{"compound": "diamond cubic silicon", "space_group": "Fd-3m, cubic", "system": "pair made of a substitutional Te impurity and a substitutional S impurity, net spin 1 μB at charge +1 and 0 μB at charge 0", "method": "HSE06 + one-dimensional multiphonon theory", "remark": "depends on the cell's size; from an extrapolated curve; other routes probably dominate; such values missed their lab check badly, and real capture can be far faster", "σ_n(T = 300 K) for direct multiphonon capture of an electron at a defect of charge +1 [cm²]": 7.8e-15, "σ_n(T = 150 K) for direct multiphonon capture of an electron at a defect of charge +1 [cm²]": 6.9e-15, "σ_n(T = 450 K) for direct multiphonon capture of an electron at a defect of charge +1 [cm²]": 9.3e-15, "C_n (300 K, direct multiphonon capture, defect charge q = +1 before capture) [cm³/s]": 1.6e-07, "activation energy of the electron capture cross-section near 300 K, charge state +1 [eV]": 0.01}
{"compound": "H3PO4-mediated Si–N bond breaking with H3O⁺ participation in the Si(NHSiH3)(NH2)2-NH2 cluster model of SiN_x in aqueous media", "system": "3 further explicit waters, etchant at 1 mol/L, its parts already together, associative path", "method": "ωB97M-V/SMD//B3LYP-D4", "remark": "this method missed its lab check; ωB97M-V's Si-N barriers are far below those from measured etch rates", "largest free energy barrier at 25 °C measured from the reactants or any preceding on- or off-pathway minimum [kJ mol⁻¹]": 33.4, "log10 k (Eyring, per bond, k in s⁻¹, 25 °C, 1 M preassociated etchant)": 6.9}
{"compound": "TiN(001)/m-ZrO2(010)/TiN(001) (+5.5 O/nm²)", "system": "added O atom (bonded to 3 Zr at 2.08 to 2.10 Å; 4.3 Å into the monoclinic ZrO2(010) from the electrode's outer plane) at interstitial O (4.3 Å into the monoclinic ZrO2(010) from the electrode's outer plane) in a stack", "method": "LAK ΔSCF on r2SCAN geometries", "remark": "atoms' shifts narrowly missed their lab check; one small model of the interface; includes a wider rearrangement of the stack; the oxide's binding energies are probably too high", "O 1s XPS peak position in binding energy (E_F = 0, calibrated to one measured peak) [eV]": 530.46}
{"compound": "SiH2I2 adsorbed on Si-terminated Mo3Si(110) with 8.9 × 10¹⁴ atoms/cm² of predeposited Si", "system": "1.35 nm² cell", "method": "rev-vdW-DF2", "remark": "this method missed its lab check on clean surfaces", "chemisorption or physisorption energy (negative if bound) [eV]": -0.65}
{"compound": "GaN (wurtzite), Ca content 8.33% and Nb content 4.17% of cation sites", "system": "stress-free, one quasi-random Ga42Ca4Nb2N48 cell", "method": "DFT (LDA)", "remark": "not checked against measurements", "open-circuit longitudinal sound velocity along the c axis [km s⁻¹]": 7.42}
{"compound": "pristine Ir(111)", "system": "N atom (bonded to 2 H and C, and to Ir of the surface) of intact adsorbed tBuNH2, coverage 0.98 per nm²", "method": "RPBE ΔSCF on r2SCAN+rVV10 geometries", "remark": "not checked against measurements", "core-level N 1s binding-energy shift (relative to N bonded to 2 H and C in gaseous tBuNH2, after adding the adsorbate-free surface's work function) [eV]": 0.43}
{"compound": "reaction SiH4* → SiH3* + H* on Si-terminated CoSi2(111) precovered with 2.7 Me-amd per nm²", "system": "1.49 nm² cell, Me-amd: N,N'-dimethylacetamidinate", "method": "harmonic transition-state theory on optB88-vdW//rev-vdW-DF2", "remark": "the same calculation in rev-vdW-DF2 missed its lab check on clean surfaces' barriers; the layer has a lower arrangement that the search missed; counts from the reactant's rearranged layer", "log10 of the unblocked reaction probability per gas-surface encounter at 300 °C (no blocking by the layer)": -6.8}
{"compound": "magnesia", "space_group": "Fm-3m, cubic", "system": "Pd atom occupying a Mg lattice site, net spin 1 μB at charge -1 and 0 μB at charge -2", "method": "hybrid DFT (HSE06)", "remark": "such values missed their lab check", "structural relaxation energy of the q = -1 state from the atomic positions of the q = -2 state [eV]": 1.46, "Huang–Rhys factor for lattice relaxation after the charge-state change -2 → -1, evaluated in charge state -1": 37, "effective mode energy in charge state -1, one-dimensional -1/-2 configuration coordinate [meV]": 33, "structural relaxation energy of the q = -2 state from the atomic positions of the q = -1 state [eV]": 1.36, "Huang–Rhys factor for lattice relaxation after the charge-state change -1 → -2, evaluated in charge state -2": 35, "effective mode energy in charge state -2, one-dimensional -1/-2 configuration coordinate [meV]": 31}
{"compound": "Hf at the Σ13 (431)[-111] symmetric tilt grain boundary in bcc Mo", "system": "one solute atom per 1.01 nm²", "method": "DFT (r2SCAN)", "remark": "not checked against measurements", "FS segregation energy with the solute in its most stable site on either fracture surface, substitutional site in bulk Mo as zero (negative = bound) [eV]": -0.66}
{"compound": "hydroxylated (101) face of α-cristobalite (SiO2) bearing 4.9 Q³ silanols per nm²", "system": "etch step (*NH)SiF2(CH3) + HCl(g) → *NH2 + SiClF2(CH3)(g) (HCl breaking the last Si-N back bond), 1.63 nm² cell", "method": "r2SCAN+rVV10", "dipole moment change Δμ_z per cell (z pointing out of the surface, after minus before the step, any volatile product removed) [e Å]": -0.08}
{"compound": "a shorted capacitor of tetragonal (P42/nmc) Hf0.5Zr0.5O2 (100) between Ni(001) electrodes", "system": "8 cation planes thick, ordered alloy, clamped to the polar phase's lattice, pseudocubic indices, fourfold axis in the plane along the polar phase's long axis, fcc Ni strained to fit the film, abrupt single-domain model, planes counted from an interface, mean of both sides", "method": "r2SCAN+rVV10", "remark": "not checked against measurements", "g(E_F) for cation layer 1 [per eV per cation]": 0.078, "g(E_F) for cation layer 2 [per eV per cation]": 0.0057, "g(E_F) for cation layer 3 [per eV per cation]": 0.00060, "g(E_F) for cation layer 4 [per eV per cation]": 7.8e-05}
{"compound": "(32-54) twin–matrix interface in TaN (structure type WC)", "method": "PBEsol + Landauer transport", "remark": "the same calculation in r2SCAN missed its lab check on pure metals' clean boundaries; sensitive to the cell, as the crystal has few channels; its magnetic state is unsure", "RA_↑ [fΩ m²]": 64.4, "RA of the spin-down channel alone [fΩ m²]": 64.4}
{"compound": "glassy SnO2", "system": "one Ar atom, at one cell's bottleneck, in a ring of 5 Sn and 5 O atoms, centred 1.1 Å from the nearest atom of the undisturbed glass, closest contact Ar to O 2.54 Å", "method": "transition-state theory on r2SCAN+rVV10", "remark": "not checked against measurements; a learned potential made the glass; bonds of the glass change; a lower path may be missing; uncertain by an order of magnitude or more; a real film may be far more permeable", "cell-specific log10 permeability (mol/(m s Pa), dilute gas, T = 25 °C)": -98.4, "cell-specific log10 permeability (mol/(m s Pa), dilute gas, T = 200 °C)": -67.3, "cell-specific log10 permeability (mol/(m s Pa), dilute gas, T = 400 °C)": -51.5}
{"compound": "rutile (titania)", "system": "Os atom occupying a Ti lattice site, charge +1, spin 3/2, about D2h symmetry, nucleus: Ti with 6 O at 1.91 to 2.01 Å, 3.6 Å from the atom with the most spin, mean of 4 alike", "method": "hybrid DFT (HSE06)", "remark": "hardly checked against measurements for such a metal", "⁴⁷Ti principal hyperfine coupling constant (smallest in magnitude) [MHz]": -0.05, "⁴⁷Ti hyperfine matrix eigenvalue with the second-largest absolute value [MHz]": -0.14, "largest-magnitude principal value of the ⁴⁷Ti hyperfine tensor [MHz]": -0.64, "core-polarization (CP) term of the ⁴⁷Ti contact hyperfine interaction [MHz]": 0.18}
{"compound": "a-HfO2 (6.7 F/nm²)", "system": "Xe atom (no bond to the surface) of reacted XeF2 (split into Xe (with no bond to the surface) and 2 × F (on Hf)), coverage 0.84 per nm²", "method": "r2SCAN ΔSCF on r2SCAN+rVV10 geometries", "remark": "its lab check passed, but had no case like this; one small patch, and a learned potential made the glass; the surface is metastable, as it has a lower form; other products may be lower", "E_B(Xe 3d5/2) (adsorbate-free surface E_vac = 0, calibrated to one experimental line) [eV]": 675.16}
{"compound": "amorphous InGaZnO4 with 6.9 OH per nm²", "system": "surface O atom (bonded to H and In, and to Pt of the adsorbate; level with the adsorbate-free surface's top heavy atom) beside intact adsorbed Pt(MeCp)Me3, coverage 0.86 per nm²", "method": "PBEsol ΔSCF on r2SCAN+rVV10 geometries", "remark": "its lab check passed, but had no case like this; one small patch, and a learned potential made the glass; the surface is metastable, as it has a lower form; partly dissociated, with a bond stretched by over 18%; a bond of the surface opens", "E_B(O 1s) (adsorbate-free surface E_vac = 0, calibrated to one experimental line) [eV]": 535.87, "E_B(O 1s) − E_B(substrate O 1s) [eV]": 1.23}
{"compound": "non-crystalline In-Ga oxide of metal composition In:Ga = 1:5", "system": "O atom (bonded to 4 Ga; 3.66 Å from the defect) at interstitial H (charge -1; as a hydroxyl; nearest metals Ga at 2.2 Å, Ga at 2.4 Å, In at 2.7 Å, In at 3.0 Å and Ga at 3.2 Å)", "method": "HSE06 on r2SCAN geometries", "remark": "such values missed their lab check; a learned potential made the glass; metals trap two of the electrons, and in HSE06 such forms are almost never as stable as charge +1; includes a lasting rearrangement of the glass", "¹⁷O quadrupole coupling constant (C_Q) [MHz]": -4.25}
{"compound": "RuO4 adsorbed on Cl-terminated Ge(100)-(2×1) with one Cl per dimer atom", "system": "coverage 0.78 per nm², intact", "method": "RPBE-D3//r2SCAN+rVV10", "remark": "not checked against measurements; at best metastable, as a reacted form is lower in r2SCAN+rVV10; a bond of the surface opens", "E_slab+ads − E_slab − E_ads,free [eV]": -0.30}
{"compound": "amorphous La2O3 with one added In atom", "system": "charge +1, mean over cells", "method": "DFT (r2SCAN)", "remark": "a learned potential made the glass", "QTAIM charge of In at the transition state of migration [e]": 0.68, "M_tot (migration transition state) [μ_B]": 0.0, "minimum In–neighbour separation at the saddle point of the migration path [angstrom]": 2.12, "E_strain(TS) of the amorphous host, migration [eV]": 1.14}
{"compound": "atomic N adsorbed on Ru(0001) precovered with 1.9 chd per nm²", "system": "1.59 nm² cell, chd: 1,3-cyclohexadiene", "method": "RPBE//rev-vdW-DF2", "remark": "the same calculation in rev-vdW-DF2 missed its lab check on clean surfaces; the clean surface's cell may differ in width", "adsorption energy penalty vs. the clean surface (positive = weaker binding) [eV]": 0.12}
{"compound": "amorphous phase of In-Ga-Zn-O with 1:3:6 cation stoichiometry", "system": "O atom (bonded to 4 Zn at 1.93 to 2.04 Å) (the higher in coupling of 2 such), defect-free, quenched sample 6", "method": "r2SCAN with semicore states", "remark": "such values missed their lab check; a learned potential made the glass", "¹⁷O quadrupole coupling constant (C_Q) [MHz]": 2.00}
{"compound": "HO2⁻ oxidation of the Si-Si bond in Si(OH)3-Si(GeH3)3, a cluster model of SiGe, in water", "system": "3 further explicit waters, etchant at 1 mol/L, multistep oxidation", "method": "ωB97M-V/SMD//B3LYP-D4", "remark": "this method missed its lab check", "in vacuo electronic energy contribution to the free energy of activation at 25 °C [kJ mol⁻¹]": 7.8, "solvation part of ΔG_act (continuum model, T = 25 °C) [kJ mol⁻¹]": 36.0, "ΔZPE term of the free-energy barrier ΔG‡ at 25 °C [kJ mol⁻¹]": -4.1, "thermal enthalpy contribution to ΔG‡ at 25 °C [kJ mol⁻¹]": -0.8, "ΔG‡ − ΔH‡ at 25 °C (entropic term, −TΔS‡) [kJ mol⁻¹]": 2.9}
{"compound": "Mg1 Se8 Zn7", "space_group": "F-43m, cubic", "system": "Ta atom occupying a Zn lattice site, an ordered alloy, on the 4b site with 4 Se neighbours at a mean 2.47 Å, in the growth that favours it most, with chemical potentials relative to the elements of -0.07 eV for Ta and -0.24 eV for Zn", "method": "r2SCAN with HSE06 band edges", "remark": "an unsure finite-size correction; not checked against measurements", "formation energy (charge +3, Fermi level at VBM) [eV]": -0.78}
{"compound": "dinickel silicide", "space_group": "Pnma, orthorhombic", "system": "Br hopping between interstitial positions, at rest Br takes a site of Si and pushes that atom out, in the slowest direction, along [010]", "method": "r2SCAN+rVV10 + harmonic transition-state theory on rescaled r2SCAN geometries and vibrations", "remark": "not checked against measurements; the whole cell distorts with the interstitial, so it may depend much on the cell's size; the small cell strains the interstitial, raising its energy; the small cell strains the saddle, raising its energy; the whole cell distorts at a saddle, so it may depend much on the cell's size; one saddle of the network is mostly a move of host atoms, with an assumed prefactor; an unconverged hop may be higher; a lower path may have been missed; most of the impurity would be trapped at vacancies, so a measured diffusivity would be lower", "log₁₀[D(100 °C)/(m² s⁻¹)]": -19.7, "log₁₀[D(400 °C)/(m² s⁻¹)]": -14.2, "log₁₀[D(800 °C)/(m² s⁻¹)]": -11.8, "diffusion E_a (local Arrhenius slope, 400 °C) [eV]": 0.88, "log10 of the diffusion pre-exponential factor D_0 (m²/s) at 400 °C": -7.6}